DFT results

r²SCAN run on Sc2Cr4Ga3C3 (space group C2/c) finished: heat of formation = -0.42 eV atom⁻¹
r²SCAN run on Mg3GaAs3 (space group Pnma) finished: heat of formation = -0.58 eV atom⁻¹
r²SCAN+rVV10 run on Fr3Hg2Cl2F5 (space group I4/mmm) finished: heat of formation = -2.13 eV atom⁻¹
r²SCAN run on La2Pt6ZnB (space group R-3m) finished: heat of formation = -0.96 eV atom⁻¹
r²SCAN run on ScVSi (space group P4/nmm) finished: heat of formation = -0.69 eV atom⁻¹
r²SCAN run on Sr3PdGa3Ge2 (space group P-62m) finished: heat of formation = -0.58 eV atom⁻¹
r²SCAN+rVV10 run on tellurium(IV) fluoride (space group P2_12_12_1) finished: heat of formation = -2.25 eV atom⁻¹
r²SCAN run on TiFeZn (space group I4mm) finished: heat of formation = -0.13 eV atom⁻¹